bare Ag(111), ordered monolayer of the sulfonic acid C4H10O3S (R-SO3H → RSO3* + ½ H2, R = butyl), 3.47 molecules per nm², 1 per cell | BEEF-vdW on rev-vdW-DF2 geometries (remark: this kind of calculation missed its lab check; such changes were mostly too negative) | change in work function on coating: -0.55 eV
pristine Au(111), ordered monolayer of the amine C12H27N (R-NH2 → RNH2*, R = dodecyl), packing density 3.92 molecules/nm², 2 per supercell | optB88-vdW on rev-vdW-DF2 geometries (remark: this kind of calculation missed its lab check; such changes were mostly too negative; noisy by about 0.05 eV; without the herringbone reconstruction) | change in work function on coating: -2.54 eV
bare Al(111), ordered monolayer of the thiol C18H38S (R-SH → RS* + ½ H2, R = octadecyl), 4.15 molecules per nm², 2 per cell | r2SCAN+rVV10 on rev-vdW-DF2 geometries (remark: this kind of calculation missed its lab check; such changes were mostly too negative; a thicker slab binds a little more weakly) | change in work function on coating: -1.05 eV
hydroxylated rutile SnO2(110), with 4.7 terminal OH and 4.7 bridging OH per nm², ordered monolayer of the silanetriol C4H12O3Si (O-H* + R-Si(OH)3 → O-Si(OH)2R* + H2O, R = butyl), packing density 3.11 molecules/nm², 2 per supercell | rev-vdW-DF2 (remark: this kind of calculation missed its lab check; sensitive to the slab's thickness; such changes were mostly too negative; the silanes aren't cross-linked; includes a rearrangement of the surface) | change in work function on coating (the step in the vacuum level, with no band bending): -0.05 eV